DFT results

At the r2SCAN level, CoMoPbRh5 (Pmmm) (in the MoCoRh5Ga lattice) shows a lowest q = 0 optical phonon frequency ν_opt (minus sign if imaginary) of 116.9 1/cm.
According to RS-DDH, Au2HgS3SeSi (Cm) has a calculated Eg (direct) of 1.254 eV.
At the PBEsol level, CdNa2Se4Sn (I-4) shows an elastic constant C33 of 20.08 GPa, an elastic constant C44 of 11.60 GPa, a largest normal-mode wavenumber at the simulation cell's Brillouin-zone center of 232.1 1/cm, a VRH Poisson's ratio of 0.379, a polycrystalline P-wave velocity of 2.761 km/s and a speed of sound (shear waves, polycrystal) of 1.218 km/s.
At the DD-RSH-CAM level, Y4Te3Se3S (C2) shows a calculated Eg of 2.34 eV.
At the HSE06 level, ordered NaInS1.5Se0.5 (C2) shows a formation energy of -0.99 eV/atom.
At the PBEsol+D3(BJ) level, Cs2CdO2 (I4/mmm) (remark: doubtful: it includes the strain energy of another functional's geometry) shows a formation energy of -1.15 eV/atom.
At the PBEsol level, ordered Cs0.5Rb0.5CaBi (P4mm) shows a Voigt–Reuss–Hill shear modulus of 8.95 GPa, a VRH Young's modulus of 22.88 GPa, an elastic constant C11 of 35.13 GPa, an elastic constant C12 of 5.33 GPa and an elastic constant C13 of 11.81 GPa.
At the r2SCAN level, PdIn (Pm-3m) shows a compression modulus of 134 GPa.
At the r2SCAN level, cubic CaFeO3 (in the SrFeO3 lattice) shows a mean nearest-neighbour distance of 2.072 Å and an average distance from the Ca site to its 12 nearest neighbors of 2.706 Å.
At the PBEsol level, ordered Mg0.75Zn0.25O (Cmmm) (-2% biaxial strain parallel to (001)) shows a lowest q = 0 optical phonon frequency ν_opt (minus sign if imaginary) of 163.5 1/cm, a mean phonon thermal conductivity κph at a temperature of 300 K of 23.00 W/m-K and an average κL at 300 K (isotopically pure) of 24.07 W/m-K.
According to HSE03, CuMgRhSn (F-43m) has a volume of 15.8 Å³/atom.
At the HSE06 level, Zr8Pd (I4/mmm) shows a volume of 21.8 Å³/atom.
According to PBEsol, Mg2O7SrZr2 (Imm2) (remark: without LO-TO splitting) has a highest Γ-point phonon frequency of 762 1/cm.
At the PET-OMAD-S (machine-learned potential) level, Ga4NP3 (R3m) shows a volume of 17.8 Å³/atom.
According to r2SCAN, CaPbTe2 (R-3m) (remark: without LO-TO splitting) has a highest Γ-point phonon frequency of 174 1/cm.
According to HSE06, BBrMg2N2 (C2/c) (at 4 gigapascals) has a calculated Eg of 4.79 eV.
According to r2SCAN, monoclinic Cu2SiS3 (Cc) (+3% biaxial strain in the (001) plane) has a volume of 18.1 Å³/atom.
According to HSE06, AgCuGeHgS3Te (P1) (remark: doubtful) has a mh* (harmonic average over directions) of 0.705 m_0.
At the PBEsol level, Cd2HfZn3 (P4/mmm) shows an elastic constant C33 of 102.8 GPa, an elastic constant C44 of 54.72 GPa, a VRH Poisson's ratio of 0.327, a polycrystalline P-wave velocity of 3.732 km/s, a speed of sound (shear waves, polycrystal) of 1.894 km/s and a Debye temperature from elastic constants of 244.6 K.
According to optB88-vdW, Hf4RhZn (P4/mmm) has a density of states within about 0.2 eV of the Fermi energy of 0.613 states/eV per atom.
At the r2SCAN level, ordered In0.5Ga0.5P0.5Sb0.5 (R3m) (ε_[0001] = +2.4%, uniaxial) (remark: without LO-TO splitting) shows a highest Γ-point phonon frequency of 308 1/cm.
According to r2SCAN, hexagonal close-packed Ti ((10-10)-plane biaxial strain: +2.4%, cell clamped out of plane) (remark: without LO-TO splitting) has a highest Γ-point phonon frequency of 147 1/cm.
At the HSE12s level, Fe2As2O7 (C2/m) (remark: doubtful: it relaxed to a cell whose proportions differ from the given one's by over 8%) shows a volume of 12.1 Å³/atom.
At the r2SCAN level, Mo5Sc (Cmmm) shows a lattice parameter along the a axis of 4.464 Å, a cell parameter along the b axis of 9.681 Å, a unit-cell edge length c of 4.500 Å, a ρ_calc of 8.960 g/cm³ and a mean nearest-neighbour distance of 2.711 Å.